{"compound": "CrU₂N₃", "space_group": "Immm, #71", "system": "N-site S (next to 2 Cr), S doping level: 6.67%", "method": "PBEsol", "DOS within ~0.4 eV of EF [states/eV per atom]": 1.352, "spin polarization near EF [%]": 28.07, "total spin magnetic moment of the cell [Bohr magnetons]": 8.025, "maximum site-projected spin moment [Bohr magnetons]": 0.840}
{"compound": "Al₃Ta₅C", "space_group": "P3̄1m, #162", "system": "Al-site In, on 1 of 18 sublattice sites", "method": "BEEF-vdW", "DOS within ~0.4 eV of EF [states/eV per atom]": 0.415}
{"compound": "Nb2Mo4IrAl", "space_group": "Pm", "method": "HSE03", "DOS within ~0.4 eV of EF [states/eV per atom]": 0.853}
{"compound": "B2 VRu", "space_group": "Pm-3m", "system": "Ca substituting for V, 25% Ca", "method": "MS2", "DOS within ~0.4 eV of EF [states/eV per atom]": 0.899}
{"compound": "SnGaAg₄", "space_group": "C2/m, #12", "method": "LDA", "DOS within ~0.4 eV of EF [states/eV per atom]": 0.292}
{"compound": "MgCrFe2B4", "space_group": "Pmmm", "system": "N substituting for B (3-fold site), 1 in 16", "method": "MS1", "DOS within ~0.4 eV of EF [states/eV per atom]": 0.414, "spin polarization near EF [%]": 6.48, "total spin magnetic moment of the cell [Bohr magnetons]": 18.61, "maximum site-projected spin moment [Bohr magnetons]": 1.806}
{"compound": "Y2Cu2GeSn", "space_group": "P3m1", "method": "AM05", "remark": "doubtful", "DOS within ~0.4 eV of EF [states/eV per atom]": 0.221}
{"compound": "L12 Ru₃Nb", "space_group": "Pm3̄m, #221", "system": "Ru-site Au, on 1 of 24 sublattice sites", "method": "PBEsol", "DOS within ~0.4 eV of EF [states/eV per atom]": 1.020}
{"compound": "Zn₃AgAu₄Sr₂", "space_group": "P4̄m2, #115", "system": "neutral Au vacancy defect (site 3 of 3), 30-atom simulation cell", "method": "r²SCAN+SOC", "DOS within ~0.4 eV of EF [states/eV per atom]": 0.378}
{"compound": "Pd₅NbMg₄", "space_group": "P4/mmm, #123", "system": "neutral Nb vacancy defect, 40-atom simulation cell", "method": "LDA", "DOS within ~0.4 eV of EF [states/eV per atom]": 0.413}
{"compound": "β-CuPd", "method": "optPBE-vdW", "DOS within ~0.4 eV of EF [states/eV per atom]": 1.101}
{"compound": "Al₈Pt₇Ru", "space_group": "Pm3̄m, #221", "method": "HSE06", "remark": "doubtful", "DOS within ~0.4 eV of EF [states/eV per atom]": 0.289}
{"compound": "cadmium monoxide (CdO)", "space_group": "Fm3̄m, #225", "system": "Cd-site Lu, Lu doping level: 12.5%", "method": "LDA", "DOS within ~0.4 eV of EF [states/eV per atom]": 0.081}
{"compound": "Pt7Cu5", "space_group": "C2", "system": "Ni substituting for Pt (site 3 of 5), 1 in 21", "method": "r2SCAN", "DOS within ~0.4 eV of EF [states/eV per atom]": 0.887}
{"compound": "In₅PdZr", "space_group": "P4/mmm, #123", "system": "neutral Pd vacancy defect, 28-atom simulation cell", "method": "PBEsol", "DOS within ~0.4 eV of EF [states/eV per atom]": 0.482}
{"compound": "Ag3Sn", "space_group": "I4/mmm", "system": "neutral Sn vacancy, 32-atom cell", "method": "r2SCAN", "DOS within ~0.4 eV of EF [states/eV per atom]": 0.258}